{"formula": "Sb6S2Se3Te4", "sg": "Cm", "xc": "PET-OMat-S+D3(BJ) (machine-learned potential)", "G_Hill [GPa]": 16.78, "Young's modulus E in the Hill approximation [GPa]": 42.73}
{"formula": "rhombohedral RbGeI3", "sg": "R3m", "case": "+3% biaxial strain in the (10-10) plane", "xc": "HSEsol", "calculated minimum direct band gap [eV]": 0.833}